Compound, Space group, Method, Remark, Result
Hg5S2Te3, #44, r2SCAN, -, density 7.681 g/cm^3; unit-cell parameter a 4.465 Å; lattice parameter c 6.285 Å; mean Hg-site bond distance (CN = 4) 2.739 Å
Y2CuZnP2O2, #115, BEEF-vdW, -, average DOS within approximately ±0.2 eV of the Fermi level 0.241 states/eV per atom
HfTiFe10, #12, r2SCAN, doubtful, atomic volume 12.6 Å3/atom
Ba4H4ICl3, #107, r2SCAN, -, effective mass of electrons 0.55 m0